Computed values

rhombohedral SnGe2Pb5 (R3m, #160) by SevenNet-l3i5 (machine-learned potential) (remark: doubtful: it relaxed to a cell whose proportions differ from the given one's by over 8%) -> formation enthalpy 0.19 eV/atom